At the DFT (LDA) level, PbSnSSe (Amm2) shows a calculated smallest direct gap of 0.497 eV.